Calculated properties

intermetallic YRhGa$_{5}$ [P4/mmm, #123] by r2SCAN -> Rh–Ga nearest-neighbor distance 2.53 Å, Ga–Ga nearest-neighbor distance 2.67 Å, Y–Ga nearest-neighbor distance 2.99 Å
RbNdMo2O8 [Pbcn] by r2SCAN -> Mo–O nearest-neighbor distance 1.72 Å, Nd–O nearest-neighbor distance 2.38 Å, Rb–O nearest-neighbor distance 2.85 Å
KGeH3 [P21/m] by r2SCAN -> Ge–H nearest-neighbor distance 1.59 Å, K–H nearest-neighbor distance 2.84 Å
La4CICl4 [C2/m] by r2SCAN+rVV10 -> La–C nearest-neighbor distance 2.57 Å, La–Cl nearest-neighbor distance 2.89 Å, La–I nearest-neighbor distance 3.35 Å
cesium manganese tin bromide Cs$_{3}$Mn$_{2}$SnBr$_{9}$ [P-3m1, #164] by r2SCAN+U+rVV10 -> Mn–Br nearest-neighbor distance 2.67 Å, Sn–Br nearest-neighbor distance 2.90 Å, Cs–Br nearest-neighbor distance 3.86 Å
K2BaPaTe4 [P2/m] by r2SCAN+rVV10 -> Pa–Te nearest-neighbor distance 3.07 Å, Ba–Te nearest-neighbor distance 3.41 Å, K–Te nearest-neighbor distance 3.43 Å
Al2Se2BrCl [Cm] by r2SCAN+rVV10 -> Al–Cl nearest-neighbor distance 2.10 Å, Al–Br nearest-neighbor distance 2.25 Å, Al–Se nearest-neighbor distance 2.42 Å
rhombohedral K2NaYI6 [R3, no. 146] by r2SCAN+rVV10 -> Y–I nearest-neighbor distance 3.02 Å, Na–I nearest-neighbor distance 3.12 Å, K–I nearest-neighbor distance 3.46 Å
ScNi2IrB [P4/mmm] by r2SCAN -> Ni–B nearest-neighbor distance 1.96 Å, Ir–B nearest-neighbor distance 2.03 Å, Sc–Ir nearest-neighbor distance 2.78 Å
W$_{3}$MoSe$_{4}$S$_{4}$ [P-6m2, #187] by r2SCAN+rVV10 -> Mo–S nearest-neighbor distance 2.42 Å, W–S nearest-neighbor distance 2.42 Å, W–Se nearest-neighbor distance 2.52 Å
Zr6NiZn5 [Immm] by r2SCAN -> Zr–Ni nearest-neighbor distance 2.82 Å, Zr–Zn nearest-neighbor distance 2.84 Å
KCuCl$_{2}$F [I4/mcm, #140] by r2SCAN -> Cu–F nearest-neighbor distance 1.93 Å, Cu–Cl nearest-neighbor distance 2.26 Å, K–Cl nearest-neighbor distance 3.21 Å
intermetallic YMgCo [C2/m, #12] by r2SCAN -> Co–Co nearest-neighbor distance 2.23 Å, Mg–Co nearest-neighbor distance 2.65 Å, Y–Co nearest-neighbor distance 2.85 Å
lanthanum manganese germanide LaMnGe$_{2}$ [P2$_{1}$/m, #11] by r2SCAN -> Mn–Ge nearest-neighbor distance 2.49 Å, La–Ge nearest-neighbor distance 3.27 Å
Ce$_{4}$N$_{2}$Se$_{3}$ [C2/c, #15] by r2SCAN -> Ce–N nearest-neighbor distance 2.32 Å, Ce–Se nearest-neighbor distance 3.02 Å
CsP$_{4}$H$_{7}$ [P1, #1] by r2SCAN -> P–H nearest-neighbor distance 1.42 Å, Cs–H nearest-neighbor distance 3.09 Å